DFT results

When a (100)-oriented surface of NdRh2Si2 (I4/mmm) (4.0 Å film) is calculated with GGA-PBEsol, the surface energy is 2.0 J/m². When neutral Se(Ge) in a sheet of GeSb2Se4 (28-atom cell) is calculated with rev-vdW-DF2 (remark: doubtful), the ionization potential is 4.9 eV. When Ni2Cu5 (C2/m) is calculated with EAM (force field), the lowest optical phonon at the zone centre (negative if imaginary) is 120.3 cm⁻¹. When Ga(Hg) in CdHgTe2 (R3m) (1 in 7) is calculated with GGA-PBEsol (remark: doubtful: it includes the strain energy of another functional's geometry), the substitution energy is 0.0 eV. When a (100)-oriented surface of Ga6P3Sb2As (C2) (6.1 Å film) is calculated with r²SCAN, the computed smallest direct gap is 0.695 eV. We ran SCAN on MnPdAs (P31m) and found that its density of states within about 0.4 eV of the Fermi level is 0.337 states/eV per atom, its spin polarisation near the Fermi level is 34.85 % and its largest spin moment on one atom is 4.091 μB. When a (010)-oriented surface of InGaAlP3 (Imm2) (7.9 Å film) is calculated with HSE06@PBE, the computed band gap is 1.9 eV. We ran PBE+D2 on CoTe2 (P-3m1) and found that its density of states within about 0.2 eV of the Fermi level is 0.534 states/eV per atom and its mean Fermi velocity is 5.387 10⁵ m/s. When unstrained NiTe (imgreite, P63/mmc) is measured, a = 3.96, c = 5.38 Å (synthetic). When hexagonal NiTe (under +0.5% of biaxial strain in the (0001) plane) is calculated with GGA-PBEsol, the lattice constant a is 3.993 Å and the lattice constant c is 5.161 Å. When AlInO3 (R3c) is calculated with r²SCAN, the lattice constant a is 5.145 Å and the lattice constant c is 13.32 Å. We ran GGA-PBEsol on Ti3Ni3Cd2Si (Amm2) (remark: doubtful: the cell and its end members may not have kept one structure) and found that its energy of mixing from TiNiCd and TiNiSi in the P-62m structure is -26.32 meV/atom. When an isolated sheet of Bi3SbSeTe5 is calculated with HSE06@PBE, the computed widest gap near the Fermi level is 1.253 eV and the computed gap between filled and empty levels is 1.253 eV.